{"compound": "Au1 Lu1 O1 S1", "space_group": "No. 67", "method": "MACE-MPA-0+D3(BJ) (machine-learned potential)", "lowest Γ-point phonon frequency excluding acoustic modes (imaginary reported as negative) [cm^-1]": 31.96}
{"compound": "Mg5 Sb4 Sr1", "space_group": "No. 164", "method": "B3PW91", "calculated smallest valence-to-conduction band gap at the same k-point [eV]": 2.246}
{"compound": "SrTaF7", "space_group": "P21/m", "method": "r2SCAN", "volume [Å³/atom]": 13}
{"compound": "InBiCl6", "space_group": "P312", "method": "rVV10", "calculated smallest valence-to-conduction band gap at the same k-point [eV]": 3.235}
{"compound": "Ge1 Pb1 S1 Te1", "space_group": "No. 8", "method": "r2SCAN", "formation energy per atom [eV per atom]": -0.3}
{"compound": "Al1 In1 O6 Y2", "space_group": "No. 8", "system": "ε_biax = -2% in the (100) plane", "method": "HSE06", "lattice constant a [Å]": 6.203, "unit-cell parameter b [Å]": 10.34, "lattice constant c [Å]": 11.65, "crystallographic density Dx [g/cm3]": 5.546, "mean NN distance [Å]": 1.979, "shortest O nearest-neighbour distance [Å]": 1.821}
{"compound": "GaB2P3", "space_group": "P3m1", "system": "-0.8% biaxial strain in the (0001) plane", "method": "r²SCANh", "volume [Å³/atom]": 14}
{"compound": "Ba4Ge3O10", "space_group": "I4/mmm", "system": "+1.5% uniaxial strain along [110], other dimensions held", "method": "SCAN", "calculated smallest valence-to-conduction band gap at the same k-point [eV]": 1.121}
{"compound": "Ag2 Ca1 Cd2", "space_group": "No. 139", "system": "at the lattice parameters of CaAu2Ag2", "method": "r2SCAN", "calculated band-gap energy [eV]": 0.0}
{"compound": "S5 Se1 Sr4", "space_group": "No. 8", "method": "r²SCAN+D3(BJ)-ATM", "formation energy per atom [eV per atom]": -1.9}
{"compound": "F2 Fe2 O1 Pb2 S2", "space_group": "No. 139", "system": "under 6 GPa pressure", "method": "HSE06", "largest single-site spin moment (m_max) [Bohr magnetons]": 3.457}
{"compound": "Au1 Ca1 Te3 Y1", "space_group": "No. 63", "method": "LDA", "remark": "doubtful: it includes the strain energy of another functional's geometry", "formation energy per atom [eV per atom]": -1.1}